Computed values

Within HSE06 on r2SCAN geometries, AlN (hexagonal, P63mc) with 2.78% P occupancy on the N site (1.3×10²¹ cm⁻³) (without spin-orbit coupling, periodic arrangement of neutral dopant atoms, undoped bulk r2SCAN cell dimensions) (remark: not checked against measurements; the valence band edge is ill-defined) is found to have a calculated centre of gravity of the lowest impurity band in the gap above the valence-band edge of 0.34 eV, a calculated bottom of the lowest impurity band in the gap, above the valence band edge of 0.27 eV, a calculated top of the lowest impurity-state band in the gap above the valence band maximum of 0.60 eV, an occupation of the lowest impurity band in the band gap of 100 %, a P contribution to the lowest impurity band within the band gap of 40 % and a weight on P neighbor sites of the lowest-lying impurity band in the gap of 15 %. 4H-SiC (space group P6₃mc) in which Ti replaces 6.25% of the C atoms (3.0×10²¹ cm⁻³) (dopants: neutral and periodic, site: quasi-cubic, neighbors: 4 Si, lattice: undoped r2SCAN, site symmetry: m, SOC: off) was studied in TASK on r2SCAN geometries (remark: not checked against measurements; the structure may be peculiar to so small a cell), where its calculated centre of gravity of the lowest impurity band in the gap above the valence-band edge equals 0.91 eV, its calculated bottom of the lowest impurity band in the gap, above the valence band edge equals 0.52 eV, its calculated top of the lowest impurity-state band in the gap above the valence band maximum equals 1.23 eV, its occupation of the lowest impurity band in the band gap equals 100 %, its Ti contribution to the lowest impurity band within the band gap equals 36 % and its weight on Ti neighbor sites of the lowest-lying impurity band in the gap equals 32 %.